Computed values

Mg2CuInS4 [I-42m], (100) surface, 5.6 Å film / HSEsol / calculated direct band gap: 2.391 eV
Ta2NbIr [P42/mmc], neutral Ta-on-Ir antisite, 32-atom cell / SOGGA / density of electronic states g(E) within roughly 0.4 eV on either side of the Fermi level: 0.655 states/eV per atom
Au4Cu [I4/mmm] / DFT-PBEsol (remark: without LO-TO splitting) / highest-frequency Γ mode without LO–TO splitting: 201 cm-1
Na3TeH [P63/mmc], substitutional P on the Te site, 1 of 6 replaced / HLE17 / total magnetization of the cell: 1 μ_B / maximum spin magnetic moment on a single atom: 0.384 μ_B
MnAu4Ag [P4/mmm] / SCAN+rVV10 (remark: not the ground state) / net spin moment: 0.7 μ_B/atom
Nb5Al3 [I4/mcm] / DFT-r2SCAN / unit-cell parameter a: 10.42 Å / c-axis lattice parameter: 5.070 Å / crystal density: 6.580 g/cc / average distance from each atom to its closest neighbor: 2.696 Å / separation of the closest pair of atoms: 2.535 Å
Ta7Cr6, (10-11) film, roughly 8 Å in thickness, outermost Cr sites occupied by W / MS1 / work function Φ: 4.1 eV
Cs2MoOCl5 [I4mm] / DFT (LDA) / net spin moment: 0.1 μ_B/atom
AgCu [P4/mmm], (110) slab, thickness t = 4.1 Å / vdW-DF-C09 / calculated band gap E_g: 0.0 eV
IrAsTe, (010) film, roughly 12 Å in thickness, outermost Te sites occupied by Se / GW (G₀W₀@PBE) / calculated direct band gap: 1.282 eV
Na2TiF6 [P-31m], neutral vacancy on the F sublattice, cell size N_atoms = 27 / DFT-HSE06 / calculated largest eigenvalue gap in the neighborhood of the Fermi level: 5.368 eV / calculated gap between the highest occupied and lowest unoccupied levels: 0.748 eV / total magnetization of the cell: 1 μ_B / maximum spin magnetic moment on a single atom: 0.727 μ_B
NiAu5Cu6 [Cmmm] / MACE-MPA-0 (machine-learned potential) / bulk modulus B_0: 137 GPa
Hf5Ga2N3 [R-3m], neutral vacancy on the Hf sublattice (site 1 of 3), relative to the pure elements, supercell of 40 atoms / GAM (remark: doubtful: it includes the strain energy of another functional's geometry) / formation energy E_f: 2.3 eV
LaBiAl2O6 [R32], substitutional Pb on the Bi site, 1 of 4 replaced / DFT-r2SCAN / total magnetization of the cell: 0.998 μ_B / maximum spin magnetic moment on a single atom: 0.197 μ_B
SrCO3 [P21/m], (010) slab, thickness t = 7.6 Å / TPSS / electron affinity: 1.7 eV
La2YLuO6 [R3] / DFT-r2SCAN / speed of sound (shear waves, polycrystal): 2.735 km s⁻¹ / elastic Debye temperature θ_D: 364.1 K